Computed values

rev-vdW-DF2 on r2SCAN+rVV10 geometries run on one CH4 molecule on suspended graphene containing a single-ring six-atom hole, dissociated and chemisorbed (remark: one such state, which may not be the lowest) finished: magnitude of the strongest oppositely oriented atomic moment, PAW-sphere integration = 0.52 Bohr magnetons, maximum atomic magnetic moment, absolute value integrated over the PAW sphere = 0.52 Bohr magnetons